{"compound": "TiGeSi", "space_group": "Fdd2", "system": "(010) surface, 4.3 Å film", "method": "DFT (PBEsol)", "surface formation energy [J m-2]": 1.8}
{"compound": "Mg2Cu", "space_group": "Fddd", "experimental value": "formation enthalpy -28.8 kJ/mol (298 K)", "method": "DFT (PBEsol)", "formation energy from the elements [eV atom⁻¹]": -0.1}